DFT results

- CuAl2-type AgIn2, Y(In), sublattice concentration 1/16: MS1 DOS within ~0.4 eV of EF 0.375 states/eV per atom
- Pt5In, (010) film, about 12 Å thick: DFT-HSE06 calculated band-gap energy 0.0 eV
- monoclinic MoReS3Te (space group Pm), P(S) (site 1 of 3), 8.33% P substitution: HSE06+D3(BJ) (remark: doubtful: the cells may differ in a second way, such as a distortion that only some of them made, so their differences needn't come from the stated change) DOS within ~0.4 eV of EF 0.201 states/eV per atom
- trigonal Pb2CdSeTe2(11-20) surface (space group P3m1), 8.7 Å thick layer: DFT-HSE06 surface energy 0.1 J/m²